Computed values

* non-crystalline HfO2 with 6.7 surface OH groups per square nanometer, reaction O-[C3H9Si]* + Hf(NMe2)4 → O-Hf(NMe2)3* + [C3H9Si]NMe2 (Hf(NMe2)4 = tetrakis(dimethylamido)hafnium) at a full inhibitor layer of (diethylamino)trimethylsilane (bound by SiMe3(NEt2) + H* → SiC3H9* + C4H11N; 2.5 per nm²), less one molecule per cell,, 1.19 nm² supercell: r2SCAN+rVV10 (remark: an unconfirmed saddle; one patch of a glass that a learned potential made; other bonds change too) d(Si–N) of the reacting pair at the TS 2.36 Å, d(Hf–O) of the reacting pair at the TS 2.22 Å, d(Si–O) of the reacting pair at the TS 1.81 Å, d(Hf–N) of the reacting pair at the TS 2.11 Å
* clean (110) surface of tungsten, reaction [C5H14NSi]* + Si2Cl6 → Cl* + [C5H14NSi]Si(SiCl3)Cl2* at a full inhibitor layer of (dimethylamino)trimethylsilane (bound by SiMe3(NMe2) → SiC5H14N* + ½ H2; 2.0 per nm²), 1.48 nm² supercell: r2SCAN+rVV10 (remark: an unconfirmed saddle) d(Si–N) of the reacting pair at the TS 1.89 Å, d(Si–Cl) of the reacting pair at the TS 2.82 Å, d(Cl–W) of the reacting pair at the TS 5.81 Å
* non-crystalline Ta2O5 with 4.7 surface OH groups per square nanometer, reaction O-[C5H13O2Si]* + Hf(NMe2)4 → O-Hf(NMe2)3* + [C5H13O2Si]NMe2 (Hf(NMe2)4 = tetrakis(dimethylamido)hafnium) at a full inhibitor layer of trimethoxy(propyl)silane (bound by Si(nPr)(OMe)3 + H* → SiC5H13O2* + CH4O; 1.6 per nm²), 1.27 nm² supercell: r2SCAN+rVV10 (remark: an unconfirmed saddle; one patch of a glass that a learned potential made; the slab has a lower form) d(Si–N) of the reacting pair at the TS 1.82 Å, d(Hf–O) of the reacting pair at the TS 2.40 Å, d(Si–O) of the reacting pair at the TS 2.29 Å, d(Hf–N) of the reacting pair at the TS 2.33 Å